Al5 Co1 Ru4 (P4/mmm)
functional: N12
average volume per atom: 12.8 Å3/atom

Ba2CrF6 (Cmce)
functional: PBEsol
average volume per atom: 15.5 Å3/atom

Bi5 S3 Sb1 Te6 (Cm)
functional: rVV10
average volume per atom: 33.0 Å3/atom

S5 Sn2 Te3 W2 (P1)
functional: rVV10
remark: doubtful: the cells may differ in a second way, such as a distortion that only some of them made, so their differences needn't come from the stated change
average volume per atom: 25.9 Å3/atom

Al3 Ga1 S2 Se1 Te1 (Pm)
functional: PBEsol
remark: doubtful
average volume per atom: 25.8 Å3/atom

Re6 Si1 Ta2 V3 (Amm2)
functional: PET-MAD-S 1.6 (machine-learned potential)
average volume per atom: 14.6 Å3/atom

Al2 B1 In2 P5 (Cm)
functional: HSE06
average volume per atom: 20.2 Å3/atom

TlCdSbBr6 (P312)
functional: r2SCAN
average volume per atom: 36.2 Å3/atom

Pb5 S3 Se3 Sn1 (Cm)
functional: PBEsol
average volume per atom: 26.7 Å3/atom

Au3 In3 S3 Se2 Te1 (Cm)
functional: PET-OMat-S (machine-learned potential)
average volume per atom: 29.0 Å3/atom

Cu1 F6 Zr1 (C2/m)
functional: PBEsol
average volume per atom: 16.0 Å3/atom

As1 Ba4 N2 P1 Zn2 (Pm)
functional: PBEsol
average volume per atom: 24.7 Å3/atom